Computed values

Formula & Symmetry & Case & Theory & Remark & Bulk modulus B0 [GPa] \\
\hline
monoclinic IrSnTe₄ & C2 & - & PET-MAD-S 1.6 (machine-learned potential) & - & 38 \\
orthorhombic Ba₃SnBr₂ & Immm & - & PET-OMat-S (machine-learned potential) & - & 17 \\
BaCa2Al & Cmcm & - & MACE-MPA-0 (machine-learned potential) & doubtful: it relaxed to a cell whose proportions differ from the given one's by over 8% & 18 \\
orthorhombic MgHg₄SeTe₄ & Imm2 & - & PET-OMAD-S (machine-learned potential) & - & 41 \\
tetragonal CuIn₂SbSe₂ & I-4m2 & on the lattice of CuIn2AsSe2 & r²SCAN & - & 76 \\
tetragonal Mo₂RhAl & P4/mmm & on the lattice of Mo2RhCo & MACE-MPA-0 (machine-learned potential) & - & 321 \\
Cd3ZnSe4 & R3m & - & PET-MAD-S 1.6 (machine-learned potential) & - & 51 \\
orthorhombic TaCoTe₅ & Cmcm & - & rVV10 & - & 40 \\
trigonal TiAgAl₃ & P3m1 & - & PET-MAD-S 1.6 (machine-learned potential) & - & 98 \\
In3GaN3Sb & Amm2 & - & MACE-MPA-0 (machine-learned potential) & - & 78 \\
monoclinic Ti₃MoSi₄ & Pm & - & SevenNet-l3i5 (machine-learned potential) & - & 177 \\
orthorhombic Ga₅ScN₆ & Pmm2 & on the lattice of Ga5AlN6 & GFN1-xTB (tight binding) & - & 85 \\
hexagonal RbBeSb & P6₃/mmc & - & HSE06 & - & 32 \\
trigonal Cu₂TeSe₆ & P-31m & on the lattice of Pd2TeSe6 & PBEsol & - & 65 \\
orthorhombic Mg₃Pt₃Cu₂ & Immm & - & PET-OMat-S (machine-learned potential) & - & 123 \\
tetragonal LaCeNi₂Bi₂ & P-4m2 & - & PET-OMat-S (machine-learned potential) & - & 70 \\